Calculated properties

According to a mean-field microkinetic model on RPBE//rev-vdW-DF2 (worse than guessing on published processes), thermal ALD of platinum films on the Pt(111) substrate by sequential exposures to [Pt(acac)2] and HCHO (doses: 10 Pa for 2 s then 100 Pa for 10 s, with 5 s purges, acac: acetylacetonate) (remark: this model missed its lab check; the model has no sink for the precursor's carbon, so any that stays limits growth; no growth of Pt; that may be false, as this functional puts deposition too far uphill) has a net number of Pt atoms deposited per unit area per cycle at 100 °C of 0.00 atoms/nm², a net number of Pt atoms deposited per unit area per cycle at 200 °C of 0.00 atoms/nm², a net number of Pt atoms deposited per unit area per cycle at 300 °C of 0.00 atoms/nm² and a net number of Pt atoms deposited per unit area per cycle at 400 °C of 0.00 atoms/nm².